Cs3Ti2Br9 [Cmc21]; r²SCAN+U+rVV10; isochoric specific heat at 298 K 0.279 J/(g K)
MgCoGe2O6 [No. 2]; r²SCAN+U; isochoric specific heat at 298 K 0.558 J/(g K)